- amorphous InGaZnO_x (In/Ga/Zn molar ratio 2/1/1), In atom (bonded to 5 O and 1 H; to 5 O without the defect; 2.08 Å from the defect) at interstitial H (charge -1; as H on metal; nearest metals In at 1.8 Å, In at 2.1 Å, In at 2.8 Å, Ga at 3.1 Å and In at 3.2 Å): r²SCAN (remark: such values missed their lab check, which had only other elements; a learned potential made the glass; usually not the lowest form at this charge) ¹¹⁵In quadrupolar coupling constant C_Q -128 MHz, EFG tensor asymmetry 0.40
- amorphous InZnO_x (In/Zn = 2/1), In atom (bonded to 5 O; to 6 O without the defect; 2.48 Å from the defect) at an O vacancy (charge +2; the missing O was bonded to 3 In; nearest metals In at 2.4 Å, In at 2.5 Å, Zn at 2.8 Å, In at 3.2 Å and In at 3.4 Å): r²SCAN (remark: such values missed their lab check, which had only other elements; a learned potential made the glass) ¹¹⁵In quadrupolar coupling constant C_Q -178 MHz, EFG tensor asymmetry 0.48
- amorphous InGaO_x (In/Ga = 3/1), In atom (bonded to 6 O; 3.93 Å from the defect) at interstitial H (charge -1; as H on metal; nearest metals Ga at 1.6 Å, In at 2.3 Å, In at 3.0 Å, Ga at 3.4 Å and In at 3.5 Å): r²SCAN (remark: such values missed their lab check, which had only other elements; a learned potential made the glass; usually not the lowest form at this charge; includes a lasting rearrangement of the glass) ¹¹⁵In quadrupolar coupling constant C_Q 203 MHz, EFG tensor asymmetry 0.74
- amorphous InZnO_x (In/Zn = 1/2), In atom (bonded to 6 O; 2.98 Å from the defect) at interstitial H (charge -1; as a hydroxyl; nearest metals Zn at 2.3 Å, Zn at 2.5 Å, In at 2.6 Å, In at 2.6 Å and In at 2.8 Å): HSE06 on r2SCAN geometries (remark: such values missed their lab check, which had only other elements; a learned potential made the glass; it may ionize in a larger cell; metals trap two of the electrons, and in HSE06 such forms are almost never as stable as charge +1; includes a lasting rearrangement of the glass) ¹¹⁵In quadrupolar coupling constant C_Q -92 MHz
- amorphous InGaZnO4 (cooled at 3 K/ps), In atom (bonded to 6 O; to 5 O without the defect; 2.72 Å from the defect) at interstitial H (charge -1; as a hydroxyl; nearest metals Zn at 2.5 Å, In at 2.6 Å, In at 2.7 Å, In at 2.7 Å and In at 2.7 Å): HSE06 on r2SCAN geometries (remark: such values missed their lab check, which had only other elements; a learned potential made the glass; metals trap two of the electrons, and in HSE06 such forms are almost never as stable as charge +1; includes a lasting rearrangement of the glass) ¹¹⁵In quadrupolar coupling constant C_Q 190 MHz
- amorphous InGaO_x (In/Ga = 2/1), In atom (bonded to 5 O; to 6 O without the defect; 2.55 Å from the defect) at an O vacancy (charge +2; the missing O was bonded to 2 In and 1 Ga; nearest metals Ga at 2.0 Å, In at 2.3 Å, In at 2.6 Å, Ga at 2.9 Å and Ga at 3.7 Å): r²SCAN (remark: such values missed their lab check, which had only other elements; a learned potential made the glass) ¹¹⁵In quadrupolar coupling constant C_Q 240 MHz, EFG tensor asymmetry 0.51
- amorphous InGaZnO_x (In/Ga/Zn molar ratio 10/1/1), In atom (bonded to 6 O; to 5 O without the defect; 3.76 Å from the defect) at an O vacancy (charge 0; the missing O was bonded to 4 In; nearest metals In at 1.4 Å, In at 2.1 Å, In at 2.2 Å, In at 2.5 Å and In at 3.8 Å): r²SCAN (remark: such values missed their lab check, which had only other elements; a learned potential made the glass; it may ionize in a larger cell) ¹¹⁵In quadrupolar coupling constant C_Q 365 MHz, EFG tensor asymmetry 0.43
- amorphous InZnO_x (In/Zn = 1/3), In atom (bonded to 5 O; 3.65 Å from the defect) at an O vacancy holding one H (charge +1; as H on metal; the missing O was bonded to 4 Zn; nearest metals Zn at 1.9 Å, Zn at 2.0 Å, Zn at 2.1 Å, Zn at 2.7 Å and Zn at 3.4 Å): HSE06 on r2SCAN geometries (remark: such values missed their lab check, which had only other elements; a learned potential made the glass) ¹¹⁵In quadrupolar coupling constant C_Q -139 MHz